Computed values

## MgPd₅Ag₄ [P4/mmm, #123]
DFT (r2SCAN) results
plasma frequency: 5.97 eV
rms Fermi velocity: 10.3 ×10⁵ m/s
resistivity times mean free path: 14.4 ×10⁻¹⁶ Ω m²
lowest plasma frequency: 5.66 eV
highest plasma frequency: 6.12 eV
resistivity times mean free path along best axis: 13.5 ×10⁻¹⁶ Ω m²

## RhZnAl4 [I41/amd]
DFT (r2SCAN) results
plasma frequency: 6.46 eV
rms Fermi velocity: 8.76 ×10⁵ m/s
resistivity times mean free path: 10.8 ×10⁻¹⁶ Ω m²
lowest plasma frequency: 6.45 eV
highest plasma frequency: 6.46 eV
resistivity times mean free path along best axis: 10.7 ×10⁻¹⁶ Ω m²